Calculated properties

a free-standing (110) film of 6 cation layers cut from tetragonal (P42/nmc) ZrO2, indexed on a 3.6 × 3.6 × 5.2 Å cell, at +3% biaxial strain, bare, held to its symmetry; r2SCAN+rVV10 (remark: not checked against measurements); in-plane stress along the cell's 5.24 Å edge (of the equally strained bulk crystal, positive if tensile) 12.71 GPa; in-plane stress perpendicular to the cell's 5.24 Å edge (of the equally strained bulk crystal, positive if tensile) 8.14 GPa; in-plane shear stress magnitude along the cell's 5.24 Å edge (of the equally strained bulk crystal) 0.01 GPa